| crystal | system | method | remark | result |
|---|---|---|---|---|
| single W adatom on monolayer h-BN | unreacted with the surface | PBEsol | the same calculation in r2SCAN+rVV10 missed its lab check | binding energy against the free atom (positive if bound) 0.32 eV |
| gaseous MoCl5(AsH3) | - | ωB97M-V//PBE0-D3(BJ) | - | ground-state spin multiplicity 2 |